Computed values

An isolated sheet of CaSn2S5 [Pmmn] (3-layer-thick film) was studied in r2SCAN+D3(BJ), where its calculated band gap equals 1.7 eV.